{"compound": "substrate-free HfO2 film with a thickness of 7 cation layers, cut parallel to the (010) plane of the polar Pca21 crystal", "system": "polar axis c, bare", "method": "r2SCAN+rVV10", "remark": "not checked against measurements", "mean bond length of O bound to 2 cations (at the face with the lower vacuum level) [Å]": 2.02, "mean Bader charge of O bound to 2 cations (at the face with the lower vacuum level) [e]": -1.28, "mean bond length of O bound to 3 cations (at the face with the lower vacuum level) [Å]": 2.07, "mean Bader charge of O bound to 3 cations (at the face with the lower vacuum level) [e]": -1.29}